Simulation summary

We ran r²SCAN with a full core hole on an O atom (neighbours In at 2.07 Å (which has 5 O), In at 2.10 Å (6 O), In at 2.20 Å (6 O)) in amorphous In-Zn oxide (In:Zn = 5:1) (defect-free, quenched sample 2, rearranged to a lower form, 1 eV broadening, energy scale calibrated to ZnO's measured peak) (remark: not checked against measurements; a learned potential made the glass) and found that its σ_peak (O K-edge absorption, 1st of 4 peaks) is 0.88 Mb, its σ_peak (O K-edge, 2nd of 4 peaks) is 0.75 Mb, its O K-edge XANES peak cross-section (peak 3 of 4) is 0.81 Mb and its σ_abs at the 4th of 4 O K-edge maxima is 0.44 Mb.